Calculated properties

Ba-doped tetragonal (P42/nmc) Hf0.5Zr0.5O2 with Ba on 3.12% of cation sites and compensating vacancies on 1.56% of O sites, film constrained in plane to the (111) net of the polar phase, biaxially strained by -3%, own lowest-energy orientation, alloy modeled by one Zr16Hf15BaO63 SQS by HSE06 on r2SCAN+rVV10 geometries (remark: the same calculation in r2SCAN+rVV10 missed its lab check; the tetragonal cell is distorted, and is tetragonal only on average) -> energy relative to the polar Pca21 film -47.5 meV per formula unit
bare α-Al2O3(0001), etch step PF3(g) → F (on 1 Al) + PF2 (on 1 Al and 1 O), with the surface's Al-O parted (PF3 breaking its P-F bond), 1.37 nm² cell by r2SCAN+rVV10 -> change in the cell's outward dipole (with the products adsorbed, from the surface before the step) -0.27 e Å
Ga dangling bond (backed by three N) with added NH2 near the interface of Al2SiO5 on GaN(0001), in the GaN, 0.8 Å away from interface 1 with Al2SiO5, gallium face (0001) by r2SCAN meta-GGA (remark: one site in one model; shallow levels aren't counted; a lower structure may be missing; the passivant also bonds to other atoms; its depth differs with its charge) -> stable charge with the Fermi level at the VBM of GaN 2 e, stable charge with the Fermi level at the CBM of GaN 0.00 e
CH3CC* → CH2CC* + H* on Si/Ti-terminated Ti5Si3(0001) by rev-vdW-DF2 (remark: the program warned about an electronic state) -> C-H distance in the transition state (breaking bond) 1.79 Å, magnitude of the transition state's imaginary frequency (rigid slab) 740 cm-1, net Bader charge on the adsorbate in the transition state -2.27 e, zero-point correction to the forward barrier -0.19 eV
amorphous phase of In-Ga-Zn-O with 3:2:1 cation stoichiometry, O atom (neighbours In at 2.16 Å (which has 5 O), In at 2.17 Å (6 O), In at 2.28 Å (4 O), In at 2.59 Å (5 O); 3.4 Å from the defect) at an O vacancy (charge 0; the missing O was bonded to 2 In and 2 Ga; nearest metals In at 2.1 Å, In at 2.1 Å, Ga at 2.1 Å, Ga at 2.4 Å and In at 3.5 Å), spectrum broadened by 1 eV, photon energies calibrated using the experimental ZnO peak by r2SCAN with half a core hole (remark: such values missed their lab check; a learned potential made the glass) -> onset of the O K-edge absorption (where the cross-section reaches 0.25 Mb) 529.92 eV, centroid of the O K-edge absorption (over 528 to 548 eV) 537.75 eV, peak energy of the O K-edge absorption (1st of 4 peaks) 532.8 eV, peak energy of the O K-edge absorption (2nd of 4 peaks) 535.1 eV, peak energy of the O K-edge absorption (3rd of 4 peaks) 537.3 eV, peak energy of the O K-edge absorption (4th of 4 peaks) 543.2 eV
ordered Hf0.5Zr0.5O2 [Pc, no. 7], complex formed by hafnium-site silicon and a native oxygen interstitial, polar orthorhombic phase, Hf and Zr in alternate (001) planes, charge +2, at a 4-fold site of O, C1 symmetry, atom: the defect's Si, with 4 O as neighbours by r2SCAN meta-GGA -> single-atom (Einstein) wavenumber (stiffest axis, with all other atoms held) 671 cm-1, single-atom (Einstein) wavenumber (middle axis, with all other atoms held) 600 cm-1, single-atom (Einstein) wavenumber (softest axis, with all other atoms held) 514 cm-1
trivalent Si center back-bonded to two Si atoms and one O atom near the Si(001)/HfO2 interface, 0.6 Å into the Si from interface 2, the lower (001) face of Si against HfO2, total charge 0, reaction: among the atoms of Si• + HF, a step that breaks Hf-F and O-Hf and forms Si-F by r2SCAN+rVV10 (remark: one path at one site in one model; a more direct path may be much lower; the reactants have a lower arrangement; not checked against measurements) -> forward barrier 0.53 eV
(CH3)3CNH2* dissociation to CH3C(CH2)(CH3)NH2* + H* on Br/Mo(110) with 5.3 Br atoms/nm², 1.12 nm² of surface per periodic cell by rev-vdW-DF2 (remark: the layer rearranges into a higher form than its reference, and a lower one may exist) -> C-H distance in the transition state (breaking bond) 1.53 Å, magnitude of the transition state's imaginary frequency (rigid slab) 1048 cm-1, net Bader charge on the adsorbate in the transition state -0.31 e, zero-point correction to the forward barrier -0.20 eV
Ruddlesden-Popper Sr5Ti4O13 with 2 Al for Ti and 1 O vacancy in 2 formula units, lowest arrangement found, stress-free, space group C2 by DFT (PBEsol) (remark: not checked against measurements) -> lowest zone-center optical phonon (43-atom cell, no LO-TO splitting) 59 cm-1, highest zone-center optical phonon (43-atom cell, no LO-TO splitting) 840 cm-1
the aqueous cleavage of the Si-O bond of Si(OH)3-OSiH3 (a cluster model of SiO2) by acid hydrolysis with H3O⁺, 4 further explicit waters, etchant at 1 mol/L, associative path by ωB97M-V/C-PCM//B3LYP-D4 (remark: this method missed its lab check; probably too high, as the hydronium must stay beside the bond) -> Gibbs energy of the reactant complex relative to the separated reactants (25 °C) 28.4 kJ/mol, Gibbs energy of the first intermediate relative to the separated reactants (adduct, 25 °C) 68.3 kJ/mol, Gibbs energy of the second intermediate relative to the separated reactants (adduct, 25 °C) 81.6 kJ/mol, Gibbs energy of the third transition state relative to the separated reactants (Si-O breaks and 2 H transfers, 25 °C) 83.3 kJ/mol, Gibbs energy of the product complex relative to the separated reactants (25 °C) 46.8 kJ/mol
the product complex of the gas-phase ligand exchange RuHCl(CO)3 + SiH4 → RuH2(CO)3 + SiH3Cl, singlet by PBE0-D3(BJ)//ωB97X-D3(BJ) (remark: not checked against measurements) -> enthalpy at 298 K relative to the separated reactants -100.0 kJ/mol
zinc-blende SeZn [F-43m, no. 216], selenium vacancy, net spin moment: 0 μB for charge +2, 1 μB for charge +1 by r2SCAN meta-GGA (remark: one charge is never the lowest (negative U)) -> mass-weighted displacement ΔQ between the charge states (+2/+1) 8.21 amu^½ Å, largest displacement of an atom between the charge states (+2/+1) 0.83 Å